First-principles data

[evGW0] chalcopyrite ZnSnAs2 in I-42d, on the r2SCAN+rVV10 structure: computed lowest direct bandgap = 0.74 eV; vs experiment: band gap 0.73 eV (chalcopyrite, at Γ)
[r²SCAN0] Cs2In2(Te4O10)(TeO3)2 in P-1, no. 2, r²SCAN-relaxed geometry: computed lowest direct bandgap = 5.42 eV
[PBE0] hexagonal TbInO3 in P63cm, no. 185 (remark: 4f levels left out): computed lowest direct bandgap = 4.53 eV
[BLYP] chalcopyrite CuAlTe2: computed lowest direct bandgap = 0.73 eV; vs experiment: band gap 2.06 eV (chalcopyrite, 300 K)